Calculated properties

We ran r2SCAN on SnO2 (space group P321) and found that its energy of formation is -1.8 eV per atom. Experimentally, SnO2 (tetragonal, P42/mnm) has a formation enthalpy of -2.006 eV/atom (298 K).
We ran r²SCAN+U+rVV10 on WMoO6 (space group P21/m) and found that its energy of formation is -2.0 eV per atom.